Simulation summary

formula  space group  case  method  remark  result
substitutional fluorine impurity (F_O) in amorphous InGaZnO4  -  parent site O, CN = 4: Zn 1.97 Å, In 2.06 Å, In 2.20 Å, In 2.21 Å, Fermi level: CBM, references: ½F2, ½O2  r2SCAN  a learned potential made the glass; not checked against measurements; one site in one model  formation energy (charge +1) -0.66 eV
hydroxylated α-cristobalite SiO2(101) (single silanols, 4.9 OH/nm²)  -  surface Si atom (bonded to 4 O; 2.9 Å below the surface's top heavy atom; one of 4 alike)  r2SCAN+rVV10  -  shortest bond length Si-O 1.61 Å; longest bond length Si-O 1.62 Å
HfO2  Pca21  C on O's site, charge -1, spin 1/2, on the O site with 4 Hf at a mean 2.18 Å, about C1 symmetry, nucleus: O with 4 Hf at 2.12 to 2.26 Å, 2.53 Å from the atom with the most spin  HSE06  the electron may be partly the host's own  principal ¹⁷O hyperfine value (smallest in size) -23.0 MHz; principal ¹⁷O hyperfine value (middle in size) -23.4 MHz; principal ¹⁷O hyperfine value (largest in size) -54.1 MHz; core-polarization part of the isotropic ¹⁷O hyperfine coupling 8.11 MHz
the reaction CHCHCHC* → CHCHC* + CH* on Ru(10-11)  -  -  rev-vdW-DF2  this method missed its lab check  activation barrier from the adsorbed reactant 0.75 eV